DFT results

Within DFT (LDA), the (111) surface of PdIn2 in Fm-3m (18.3 Å film) (remark: doubtful: it includes the strain energy of another functional's geometry) is found to have a surface formation energy of 0.93 J/m^2.

Within hybrid DFT (HSE06), a PtAgBi6(11-20) slab in R-3 (7.0 Å slab) (remark: doubtful: it includes the strain energy of another functional's geometry) is found to have a surface formation energy of 0.30 J/m^2.

Within SevenNet-0 (machine-learned potential), a HoTiGe(100) slab in P4/nmm (4.0 Å slab) is found to have a surface formation energy of 1.30 J/m^2.

Within DFT (r2SCAN), a Zr2Ni2Ag(101) slab in P4/mbm (8.9 Å slab) is found to have a surface formation energy of 1.99 J/m^2.

The (100) surface of Y3BiTe2 in C2/m (12.3 Å film) was studied in hybrid DFT (HSE06) (remark: doubtful: it includes the strain energy of another functional's geometry), where its surface formation energy equals 0.39 J/m^2.

a ZrCd(001) slab in P4/nmm (8.9 Å slab) was studied in HISS (remark: doubtful: it includes the strain energy of another functional's geometry), where its surface formation energy equals 2.52 J/m^2.

Within SevenNet-0 (machine-learned potential), a Sc5MnCu4(110) slab in P4/mmm (9.0 Å slab) is found to have a surface formation energy of 1.06 J/m^2.

Within PET-MAD-S 1.6 (machine-learned potential), an Y2ZnIn(110) slab in P4/mmm (10.1 Å slab) is found to have a surface formation energy of 1.10 J/m^2.